DFT results

With SG4, we obtain for Li2Ca2SbBi (P-6m2) a formation energy per atom of -0.84 eV atom⁻¹.
With r²SCAN, we obtain for TiSiS4 (I41/amd) a formation energy per atom of -0.93 eV atom⁻¹.